1. Ca6 O1 Sn2 (Fm-3m), neutral v<sub>O</sub> defect, 36-atom simulation cell, with respect to the elemental phases: DFT-r2SCAN E<sub>f</sub> 6.96 eV
2. Al1 In5 P6 (Pmm2), neutral v<sub>P</sub> defect (site 3 of 4), 24-atom simulation cell, with respect to the elemental phases: DFT-r2SCAN E<sub>f</sub> 2.84 eV